Calculated properties

reaction Ru(cymene)(chd)(g) + 69/4 O2(g) → Ru(s) + 16 CO2(g) + 17/2 H2(g) + 5/2 H2O(g), chd: 1,3-cyclohexadiene, cymene: p-cymene / optB88-vdW//rev-vdW-DF2 (remark: this method missed its lab check, putting depositions too far uphill) / electronic reaction energy: -68.16 eV / reaction free energy with each gas at 1 bar (200 °C): -74.20 eV / reaction free energy with each gas at 1 bar (300 °C): -75.22 eV / reaction free energy with each gas at 1 bar (400 °C): -76.27 eV
HCOOH* → COOH* + H* on EtCp-precovered Mo(110) (2.3 EtCp/nm²), lateral cell area: 1.75 nm² / harmonic transition-state theory on rev-vdW-DF2 (remark: this method missed its lab check on clean surfaces' barriers; the barrier may be far too high, as the path may not begin at the reactant's lowest pose) / log10 of the forward rate constant in s⁻¹ (200 °C): 10.3 / log10 of the forward rate constant in s⁻¹ (300 °C): 10.9 / log10 of the forward rate constant in s⁻¹ (400 °C): 11.3 / log10 of the backward rate constant in s⁻¹ (300 °C, per site at unit coverages): 6.8
amorphous indium gallium zinc oxide with an atomic ratio of In:Ga:Zn = 2:1:3, O atom (bonded to 1 In and 3 Zn; 2.64 Å from the defect) at interstitial H (charge -1; as H on metal; nearest metals Ga at 1.6 Å, Zn at 1.9 Å, Zn at 3.1 Å, In at 3.2 Å and In at 3.3 Å) / HSE06 on r2SCAN geometries (remark: such values missed their lab check; a learned potential made the glass; usually not the lowest form at this charge; includes a lasting rearrangement of the glass) / quadrupole coupling C_Q of ¹⁷O: -1.77 MHz
baddeleyite (zirconia), tantalum substitutional on zirconium adjacent to a nitrogen substitutional on oxygen, charge -1, spin 1/2, on the O site with 4 Zr at a mean 2.21 Å, about C1 symmetry, nucleus: Zr with 7 O at 2.05 to 2.29 Å, 3.48 Å from the atom with the most spin / DD-PBE0 on HSE06 geometries (remark: hardly checked against measurements for such a metal; the isotropic part is numerically unsure by about 3 MHz; the isotropic part lacks core polarization) / isotropic ⁹¹Zr hyperfine coupling a: -8.98 MHz
gaseous SiCl(OH), name: chloro(hydroxo)silicon / binary-encounter-Bethe (BEB) theory on G0W0 levels//ωB97X-D3(BJ) (remark: not checked against measurements) / electron energy at the peak of the ionization cross section: 70 eV
gaseous MoO, name: molybdenum monoxide / binary-encounter-Bethe (BEB) theory on G0W0 levels//ωB97X-D3(BJ) (remark: not checked against measurements) / peak total electron-impact ionization cross section: 7.77 Å² / electron energy at the peak of the ionization cross section: 70 eV
hydroxylated α-cristobalite SiO2(101) (single silanols, 4.9 OH/nm²), band of the bend of OH bonded to Hf (mixed with the torsion of OH bonded to Si; one mode per cell) at the reacting site after the step O-HfCl3* + H2O → O-HfCl2(OH)* + HCl (earlier: HfCl4 binds at O-H and loses Cl as HCl), A_cell = 1.6 nm² / PBEsol (remark: not checked against measurements; the product may have lower forms; less sure, as it couples to atoms that were held) / infrared intensity (per cell, field normal to the surface): 26 km/mol
near-interface In_Si in a-SiO2/a-InGaZnO4 (model 2), distance to interface 1 = 0.3 Å, in a-SiO2, O coordination number 4 / HISS (remark: one site in one model; includes a wider rearrangement of the stack; involves a charge at which the stack's own anions bond to each other; not converged with the cell's size; the same calculation in HSE06 missed its lab check) / effective correlation energy U (charge 0): 0.26 eV
HZO (Pc, no. 7), hydrogen in an interstitial position adjacent to a tantalum substitutional on hafnium, N↑ − N↓ equivalent to 1 μB at q = +1 and 0 μB at q = 0, higher-lying local minimum at q = +1 / HISS (remark: one charge is never the lowest (negative U); a lower electronic state was found; the host also self-traps holes; such values missed their lab check) / vertical emission energy if radiative (hole capture at charge 0): 0.95 eV
diamond-cubic germanium, substitutional indium adjacent to substitutional aluminum, M_tot = 1 μ_B at q = -1, M_tot = 0 μ_B at q = -2 / DD-r2SCAN + one-dimensional multiphonon theory with HSE06 coupling (remark: the pair isn't bound at some charges; the carrier changes its orbital on the way; such values missed their lab check badly, and real capture can be far faster) / direct multiphonon capture cross-section at 300 K (electron capture at charge -1): 3.1e-17 cm²
La/Cl co-substituted polar orthorhombic Hf0.5Zr0.5O2, La at 6.25% of the cation sublattice and Cl at 3.12% of the anion sublattice, zero external stress, one Hf15Zr15La2O62Cl2 SQS supercell, one domain, index 1 for the long axis and 3 for the polar axis, pointing along P relative to fluorite / HSE06 (remark: not checked against measurements) / piezoelectric constant d33: -2.0 pm/V / piezoelectric constant d31: -4.8 pm/V / piezoelectric constant d32: -3.3 pm/V / piezoelectric constant d15: -4.3 pm/V / piezoelectric constant d24: 7.6 pm/V / piezoelectric constant d33,f of a clamped film (along c): -4.15 pm/V
gallium nitride (P6_3mc, no. 186), primary Ga recoil, WZ, 4 bonds to N, 192-atom cell, 0 K, knock-on ≈3° off [000-1], 69° from head-on with a bonded atom, impact parameter b = 0.2 Å to N 3.2 Å ahead / r2SCAN molecular dynamics / greatest kinetic energy of any other atom (after a recoil of 11.9 eV): 1.2 eV / greatest kinetic energy of any other atom (after a recoil of 14.3 eV): 1.6 eV / greatest kinetic energy of any other atom (after a recoil of 17.2 eV): 2.1 eV / greatest kinetic energy of any other atom (after a recoil of 20.6 eV): 3.0 eV / greatest kinetic energy of any other atom (after a recoil of 24.8 eV): 4.0 eV / greatest kinetic energy of any other atom (after a recoil of 29.7 eV): 5.4 eV
polar orthorhombic (Pca21) ZrO2 with In on 6.25% of the cation sites and compensating vacancies on 1.56% of the O sites, clamped to the polar phase's (001) plane at -2% biaxial strain, in its own lowest orientation, one quasi-random Zr30In2O63 cell / LDA (remark: not checked against measurements) / energy relative to the polar Pca21 film: -25.3 meV per formula unit
amorphous InZnO_x (In/Zn = 2/1), Zn atom (bonded to 4 O; 3.43 Å from the defect) at interstitial H (charge -1; as H on metal; nearest metals Zn at 1.7 Å, In at 1.9 Å, Zn at 2.8 Å, Zn at 3.0 Å and Zn at 3.4 Å) / r²SCAN (remark: not checked against measurements; a learned potential made the glass; usually not the lowest form at this charge; includes a lasting rearrangement of the glass; without the cell's charged background, about 0.2 eV higher per unit of positive charge; with the core hole its sign may differ) / initial-state Zn 1s binding-energy shift (relative to its element's mean in the defect-free film): -0.15 eV / initial-state Zn 1s binding-energy shift (relative to the same atom without the defect): 0.05 eV
reaction Ni(CO)4* → Ni(CO)3* + CO* on Ni-terminated δ-Ni2Si(100) (axes b < a < c) precovered with 5.7 CH3 per nm², lateral cell area: 1.05 nm² / r2SCAN+rVV10//rev-vdW-DF2 (remark: the same calculation in rev-vdW-DF2 missed its lab check on clean surfaces' barriers; the layer rearranges into a higher form than its reference, and a lower one may exist; it may split as it lands; the saddle is mainly another motion than the bond's breaking) / activation barrier from the adsorbed reactant: 0.32 eV
gaseous aniline / G0W0@ωB97X-D3(BJ)//ωB97X-D3(BJ) / binding energy of occupied level 13 (counted from the highest, with levels of like energy grouped): 19.7 eV
scandium trialuminide (Pm-3m, no. 221), isolated 1.3 nm thick (110) slab, 9 atomic planes, Al termination on each side, ordered O adsorption on the top surface at 4.2 atoms nm⁻², [1-10] transport at 300 K / RPBE on rescaled r2SCAN geometries (remark: not checked against measurements) / ballistic conductance per width: 5.95 G₀/nm / ballistic conductance per cross-sectional area: 0.350 ×10¹⁵ S/m² / ratio to the bulk's ballistic conductance per area: 0.624 / ratio to the bulk's conductivity (at the same constant relaxation time): 0.292 / ratio to the clean film's ballistic conductance (along the same crystal direction): 0.820
bilayer of SnSSe (S-Sn-Se from the bottom) in AbC AcB stacking, stacking sequence read from the bottom up, capital letters denote anions / LDA (remark: not checked against measurements) / valence band maximum relative to the vacuum above: -5.935 eV / conduction band minimum relative to the vacuum above: -5.359 eV
amorphous In-Ga-Zn oxide (In:Ga:Zn = 2:3:1), O atom (neighbours Ga at 1.87 Å (which has 4 O), In at 2.15 Å (5 O), In at 2.18 Å (6 O); 2.6 Å from the defect) at an O vacancy (charge +2; the missing O was bonded to 1 In and 2 Ga; nearest metals Ga at 2.2 Å, In at 2.3 Å, Ga at 2.4 Å, Ga at 3.4 Å and Zn at 3.5 Å), 1 eV broadening, energy scale calibrated to ZnO's measured peak / LAK with a full core hole on r2SCAN geometries (remark: such values missed their lab check; a learned potential made the glass) / onset of the O K-edge absorption (where the cross-section reaches 0.25 Mb): 531.40 eV / centroid of the O K-edge absorption (over 528 to 548 eV): 538.28 eV / peak energy of the O K-edge absorption (1st of 2 peaks): 532.6 eV / peak energy of the O K-edge absorption (2nd of 2 peaks): 537.7 eV
initially bare Co(0001), after adsorbing 6.3 Cl per nm², reaction 1/2 Cl2(g) → Cl(surface), 0.63 nm² cell / rev-vdW-DF2//r2SCAN+rVV10 (remark: r2SCAN+rVV10 missed its lab check) / mean reaction energy (from zero up to this coverage): -2.36 eV / mean reaction energy (from 4.8 per nm² up to this coverage): -2.36 eV
InAlP2 (P-4m2), K on In's site, with the pure elements as reservoirs / rev-vdW-DF2 with HSE06 band edges (remark: not checked against measurements) / formation energy with Fermi level in mid gap: 2.74 eV / most stable charge with Fermi level in mid gap: -1 e
amorphous In-Ga oxide (In:Ga = 1:5), O atom (bonded to 2 In and 1 Ga; 3.09 Å from the defect) at interstitial H (charge -1; as a hydroxyl; nearest metals Ga at 2.5 Å, In at 2.7 Å, Ga at 2.7 Å, Ga at 2.9 Å and Ga at 2.9 Å) / r²SCAN (remark: such values missed their lab check; a learned potential made the glass; metals trap two of the electrons, and in HSE06 such forms are almost never as stable as charge +1) / quadrupole coupling C_Q of ¹⁷O: 5.91 MHz / field-gradient asymmetry η: 0.83
ZB gallium arsenide, iron in an interstitial position / HSE06 (remark: a lower state may be missing; a charge may not be stable; this method missed its lab check on levels) / zero phonon line (electron capture at charge +2): 1.19 eV
a-Si3N4 (4.3 F nm⁻², 4.3 NH nm⁻²), etch step (*N)3SiF + CH3F(g) → (*N)2SiF2 + *N(CH3) (CH3F breaking the Si-N back bond), at the Si atom initially bonded to one F (1.58 Å) and three N (1.73, 1.77, 1.80 Å), 1.80 Å bond cleaved, 1.16 nm² surface cell / transition-state theory on RPBE//r2SCAN+rVV10 (remark: r2SCAN+rVV10 missed its lab check on barriers; a lower path may exist; a structure isn't fully relaxed; its edge-sharing tetrahedra may be unusually reactive; one patch of a glass that a learned potential made; one site of one small amorphous model; the surface is metastable, as it has a lower form; this method's largest rise lies between other states) / log10 of the rate of crossing the barrier in s⁻¹ (from the gas at 1 Torr, per free site, 25 °C): -38.1 / log10 of the rate of crossing the barrier in s⁻¹ (from the gas at 1 Torr, per free site, 250 °C): -20.5 / log10 of the rate of crossing the barrier in s⁻¹ (from the gas at 1 Torr, per free site, 600 °C): -10.9